First-principles data

We ran r2SCAN+rVV10 on wurtzite AlN alloyed with B at 4.17% of the cation sites ((0001) film at +2% biaxial strain, one quasi-random Al46B2N48 cell, uniform polarization reversal through the layered hexagonal structure) (remark: not checked against measurements) and found that its switching barrier E$_{b}$ is 293.9 meV per formula unit and its energy difference between the reversed and initial states at fixed dopant positions is 0.0 meV per formula unit.

When wurtzite AlN alloyed with In at 16.7% of the cation sites ((0001) film at -3% biaxial strain, one quasi-random Al40In8N48 cell, lowest unconstrained path found for polarization reversal in 48 formula units) is calculated with DFT-LDA (remark: not checked against measurements), the switching barrier E$_{b}$ is 114.5 meV per formula unit.

We ran HSE06 on r2SCAN+rVV10 geometries on wurtzite Al$_{0.75}$Sc$_{0.25}$N carrying Zn on the cation sublattice at 4.17% site occupancy and O on the anion sublattice at 4.17% site occupancy (stress-free, one quasi-random Al34Sc12Zn2N46O2 cell, uniform polarization reversal through the layered hexagonal structure) (remark: not checked against measurements) and found that its switching barrier E$_{b}$ is 131.3 meV per formula unit.

When Pca2₁ HfO$_{2}$ with 12.5% In on cation sites, compensated by vacancies on 3.12% of O sites (stress-free, one quasi-random Hf28In4O62 cell, uniform polarization reversal with oxygen crossing the cation planes, through Pbcm) is calculated with r2SCAN+rVV10 (remark: not checked against measurements), the switching barrier E$_{b}$ is 158.1 meV per formula unit, the energy difference between the reversed and initial states at fixed dopant positions is 7.1 meV per formula unit and the ½ΔP on switching, c-axis component is 69.3 μC cm⁻².

We ran r2SCAN+rVV10 on wurtzite GaN alloyed with Sc at 8.33% of the cation sites ((0001) film at -1% biaxial strain, one quasi-random Ga44Sc4N48 cell, uniform polarization reversal through the layered hexagonal structure) (remark: not checked against measurements) and found that its switching barrier E$_{b}$ is 570.0 meV per formula unit and its energy difference between the reversed and initial states at fixed dopant positions is 0.0 meV per formula unit.

When wurtzite GaN carrying Be on the cation sublattice at 4.17% site occupancy and O on the anion sublattice at 4.17% site occupancy (stress-free, one quasi-random Ga46Be2N46O2 cell, lowest unconstrained path found for polarization reversal in 48 formula units) is calculated with GGA-PBEsol (remark: not checked against measurements), the switching barrier E$_{b}$ is 108.2 meV per formula unit.

We ran r²SCAN on Pca2₁ ZrO$_{2}$ with 3.12% Ca on cation sites, compensated by vacancies on 1.56% of O sites ((001) film at +1% biaxial strain, one quasi-random Zr31CaO63 cell, uniform polarization reversal with oxygen crossing the cation planes, through Pbcm) (remark: not checked against measurements) and found that its switching barrier E$_{b}$ is 149.9 meV per formula unit, its energy difference between the reversed and initial states at fixed dopant positions is 0.0 meV per formula unit and its ½ΔP on switching, c-axis component is 68.1 μC cm⁻².

When wurtzite AlN with In on 8.33% of the cation sites ((0001) film at +2% biaxial strain, one quasi-random Al44In4N48 cell, lowest unconstrained path found for polarization reversal in 48 formula units) is calculated with GGA-PBEsol (remark: not checked against measurements), the switching barrier E$_{b}$ is 82.9 meV per formula unit.

We ran r2SCAN+rVV10 on Ge-doped o-ZrO$_{2}$ (Pca2₁) at 12.5% cation substitution with clustered dopants (stress-free, Zr28Ge4O64 cell, lowest unconstrained path found for polarization reversal in 32 formula units) (remark: not checked against measurements) and found that its switching barrier E$_{b}$ is 5.1 meV per formula unit.

When Pca2₁ Hf$_{0.5}$Zr$_{0.5}$O$_{2}$ with 6.25% Gd on cation sites, compensated by vacancies on 1.56% of O sites (stress-free, one quasi-random Hf15Zr15Gd2O63 cell, uniform polarization reversal with oxygen crossing the cation planes, through Pbcm) is calculated with r²SCAN (remark: not checked against measurements), the switching barrier E$_{b}$ is 153.7 meV per formula unit, the energy difference between the reversed and initial states at fixed dopant positions is 4.2 meV per formula unit and the ½ΔP on switching, c-axis component is 67.4 μC cm⁻².

When wurtzite GaN alloyed with B at 16.7% of the cation sites ((0001) film at -3% biaxial strain, one quasi-random Ga40B8N48 cell, uniform polarization reversal through the layered hexagonal structure) is calculated with DFT-LDA (remark: not checked against measurements), the switching barrier E$_{b}$ is 491.8 meV per formula unit and the energy difference between the reversed and initial states at fixed dopant positions is 4.6 meV per formula unit.

When polar orthorhombic (Pca21) ZrO$_{2}$ with Al on 6.25% of the cation sites and Ta on 6.25% of the cation sites (stress-free, one quasi-random Zr28Al2Ta2O64 cell, uniform polarization reversal through the tetragonal structure) is calculated with DFT-LDA (remark: not checked against measurements), the switching barrier E$_{b}$ is 28.0 meV per formula unit, the energy difference between the reversed and initial states at fixed dopant positions is 3.0 meV per formula unit and the ½ΔP on switching, c-axis component is 51.8 μC cm⁻².

We ran DFT-LDA on Pca2₁ ZrO$_{2}$ with 3.12% Sr on cation sites, compensated by vacancies on 1.56% of O sites ((111) film at 0% biaxial strain, one quasi-random Zr31SrO63 cell, uniform polarization reversal with the polar and spacer layers swapping roles) (remark: not checked against measurements) and found that its switching barrier E$_{b}$ is 42.8 meV per formula unit, its energy difference between the reversed and initial states at fixed dopant positions is 23.1 meV per formula unit and its ½ΔP on switching, c-axis component is 51.6 μC cm⁻².

When polar orthorhombic (Pca21) ZrO2 with Si on 3.12% of the cation sites (stress-free, one quasi-random Zr31SiO64 cell, lowest unconstrained path found for polarization reversal in 32 formula units) is calculated with r²SCAN (remark: not checked against measurements; the path passes a structure below both polar states), the switching barrier E$_{b}$ is 1.4 meV per formula unit.

When La,Al-codoped polar orthorhombic (Pca2_1) ZrO$_{2}$ with La on 3.12% and Al on 3.12% of the cation sites and compensating vacancies on 1.56% of the O sites (stress-free, one quasi-random Zr30LaAlO63 cell, uniform polarization reversal through the tetragonal structure) is calculated with r2SCAN+rVV10 (remark: not checked against measurements), the switching barrier E$_{b}$ is 27.2 meV per formula unit, the energy difference between the reversed and initial states at fixed dopant positions is 19.5 meV per formula unit and the ½ΔP on switching, c-axis component is 47.5 μC cm⁻².

When wurtzite AlN with B on 16.7% of the cation sites, with the dopants confined to every second basal plane (stress-free, Al40B8N48 cell, uniform polarization reversal through the layered hexagonal structure) is calculated with r²SCAN (remark: not checked against measurements), the switching barrier E$_{b}$ is 320.3 meV per formula unit and the energy difference between the reversed and initial states at fixed dopant positions is -0.1 meV per formula unit.

We ran GGA-PBEsol on wurtzite GaN alloyed with Sc at 20.8% of the cation sites (stress-free, one quasi-random Ga38Sc10N48 cell, uniform polarization reversal through the layered hexagonal structure) (remark: not checked against measurements) and found that its switching barrier E$_{b}$ is 283.0 meV per formula unit and its energy difference between the reversed and initial states at fixed dopant positions is 0.6 meV per formula unit.

When polar orthorhombic ZrO$_{2}$ (space group 29) with a cation-site C fraction of 3.12% (stress-free, one quasi-random Zr31CO64 cell, lowest unconstrained path found for polarization reversal in 32 formula units) is calculated with DFT-LDA (remark: not checked against measurements), the switching barrier E$_{b}$ is 68.8 meV per formula unit.

We ran r²SCAN on Pca2₁ ZrO$_{2}$ with 6.25% Zn on cation sites, compensated by vacancies on 3.12% of O sites (stress-free, one quasi-random Zr30Zn2O62 cell, uniform polarization reversal with oxygen crossing the cation planes, through Pbcm) (remark: not checked against measurements; includes an atom's hop to another site) and found that its switching barrier E$_{b}$ is 141.4 meV per formula unit, its energy difference between the reversed and initial states at fixed dopant positions is 24.7 meV per formula unit and its ½ΔP on switching, c-axis component is 73.0 μC cm⁻².

We ran r2SCAN+rVV10 on polar orthorhombic (Pca21) ZrO2 with Ce on 6.25% of the cation sites ((111) film at 0% biaxial strain, one quasi-random Zr30Ce2O64 cell, uniform polarization reversal through the tetragonal structure) (remark: not checked against measurements) and found that its switching barrier E$_{b}$ is 34.0 meV per formula unit, its energy difference between the reversed and initial states at fixed dopant positions is 2.7 meV per formula unit, its ½ΔP on switching, c-axis component is 50.9 μC cm⁻² and its spontaneous polarisation normal to the film surface, P$_{s}$,⊥ is 29.7 μC cm⁻².

We ran HSE06 on r2SCAN+rVV10 geometries on wurtzite Ga$_{0.75}$Sc$_{0.25}$N alloyed with La at 4.17% of the cation sites (stress-free, one quasi-random Ga34Sc12La2N48 cell, uniform polarization reversal through the layered hexagonal structure) (remark: not checked against measurements) and found that its switching barrier E$_{b}$ is 273.3 meV per formula unit.

We ran r²SCAN on polar orthorhombic (Pca21) ZrO2 with Gd on 6.25% of the cation sites and compensating vacancies on 1.56% of the O sites ((001) film at -3% biaxial strain, one quasi-random Zr30Gd2O63 cell, uniform polarization reversal with the polar and spacer layers swapping roles) (remark: not checked against measurements) and found that its switching barrier E$_{b}$ is 28.3 meV per formula unit, its energy difference between the reversed and initial states at fixed dopant positions is 16.2 meV per formula unit and its ½ΔP on switching, c-axis component is 53.7 μC cm⁻².

When wurtzite-type Al$_{0.75}$Sc$_{0.25}$N containing O at 12.5% of anion sites and charge-balancing cation vacancies at 4.17% of cation sites (stress-free, one quasi-random Al34Sc12N42O6 cell, uniform polarization reversal through the layered hexagonal structure) is calculated with HSE06 on r2SCAN+rVV10 geometries (remark: not checked against measurements), the switching barrier E$_{b}$ is 120.0 meV per formula unit.

We ran r2SCAN+rVV10 on O-deficient orthorhombic Pca2_1 Hf$_{0.25}$Zr$_{0.75}$O$_{2}$ with uncompensated vacancies on 3.12% of the O sites (stress-free, one quasi-random Zr24Hf8O62 cell, uniform polarization reversal with oxygen crossing the cation planes, through Pbcm) (remark: not checked against measurements) and found that its switching barrier E$_{b}$ is 120.6 meV per formula unit, its energy difference between the reversed and initial states at fixed dopant positions is 3.5 meV per formula unit and its ½ΔP on switching, c-axis component is 65.0 μC cm⁻².

We ran r2SCAN+rVV10 on wurtzite AlN with Y on 8.33% of the cation sites, with the dopants confined to every second basal plane (stress-free, Al44Y4N48 cell, uniform polarization reversal through the layered hexagonal structure) (remark: not checked against measurements) and found that its switching barrier E$_{b}$ is 254.0 meV per formula unit and its energy difference between the reversed and initial states at fixed dopant positions is 0.0 meV per formula unit.

We ran r2SCAN+rVV10 on wurtzite AlN with Sc on 27.1% of the cation sites ((0001) film at 0% biaxial strain, one quasi-random Al35Sc13N48 cell, uniform polarization reversal through the layered hexagonal structure) (remark: not checked against measurements) and found that its switching barrier E$_{b}$ is 273.6 meV per formula unit and its energy difference between the reversed and initial states at fixed dopant positions is 3.0 meV per formula unit.

When polar orthorhombic HfO$_{2}$ (space group Pca2_1) with 12.5% of the cations replaced by La and 6.25% of the anions replaced by F (stress-free, one quasi-random Hf28La4O60F4 cell, uniform polarization reversal with oxygen crossing the cation planes, through Pbcm) is calculated with DFT-LDA (remark: not checked against measurements), the switching barrier E$_{b}$ is 150.0 meV per formula unit, the energy difference between the reversed and initial states at fixed dopant positions is 20.2 meV per formula unit and the ½ΔP on switching, c-axis component is 65.5 μC cm⁻².

When polar orthorhombic (Pca21) HfO2 with Pb on 6.25% of the cation sites and compensating vacancies on 3.12% of the O sites (stress-free, one quasi-random Hf30Pb2O62 cell, uniform polarization reversal with oxygen crossing the cation planes, through Pbcm) is calculated with GGA-PBEsol (remark: not checked against measurements), the switching barrier E$_{b}$ is 142.7 meV per formula unit, the energy difference between the reversed and initial states at fixed dopant positions is 0.1 meV per formula unit and the ½ΔP on switching, c-axis component is 64.3 μC cm⁻².

When polar orthorhombic (Pca21) ZrO2 with Si on 6.25% of the cation sites ((001) film at -3% biaxial strain, one quasi-random Zr30Si2O64 cell, lowest unconstrained path found for polarization reversal in 32 formula units) is calculated with r²SCAN (remark: not checked against measurements; the path passes a structure below both polar states), the switching barrier E$_{b}$ is 14.2 meV per formula unit.

We ran HSE06 on r2SCAN+rVV10 geometries on wurtzite AlN alloyed with B at 8.33% of the cation sites ((0001) film at -1% biaxial strain, one quasi-random Al44B4N48 cell, lowest unconstrained path found for polarization reversal in 48 formula units) (remark: not checked against measurements) and found that its switching barrier E$_{b}$ is 85.7 meV per formula unit.

We ran r²SCAN on wurtzite ZnO alloyed with Mg at 4.17% of the cation sites (stress-free, one quasi-random Zn46Mg2O48 cell, uniform polarization reversal through the layered hexagonal structure) (remark: not checked against measurements) and found that its switching barrier E$_{b}$ is 111.1 meV per formula unit and its energy difference between the reversed and initial states at fixed dopant positions is 0.0 meV per formula unit.

When Al-doped polar orthorhombic (Pca2_1) ZrO$_{2}$ with Al on 6.25% of cation sites, compensating vacancies on 1.56% and uncompensated vacancies on 1.56% of the O sites (stress-free, one quasi-random Zr30Al2O62 cell, lowest unconstrained path found for polarization reversal in 32 formula units) is calculated with HSE06 on r2SCAN+rVV10 geometries (remark: not checked against measurements; the saddle is unconfirmed; a path that begins at a vacancy wasn't tried), the switching barrier E$_{b}$ is 72.4 meV per formula unit.